Computed values

DyFe2O6 in No. 162; PBEsol; ΔHf -1.9 eV/atom
PbSnS2 in No. 166; r2SCAN+rVV10+SOC; ΔHf -0.5 eV/atom
MgHg2Te3 in No. 156; PET-OMAD-S (machine-learned potential); ΔHf -0.4 eV/atom
YPt2Zn in No. 123; r2SCAN; ΔHf -0.9 eV/atom
SrLaPt2As2 in P-3m1; HSE06 (remark: doubtful: it includes the strain energy of another functional's geometry); ΔHf -1.3 eV/atom
rock-salt magnesium telluride; RPA@r2SCAN; ΔHf -1.1 eV/atom [measured: MgTe (wurtzite (B4), P63mc): formation enthalpy -208 kJ/mol (298 K)]
SrPt2Zn3 in P6/mmm; SevenNet-l3i5 (machine-learned potential); ΔHf -0.6 eV/atom
CaAg2Ge in R-3m; LDA; ΔHf -0.2 eV/atom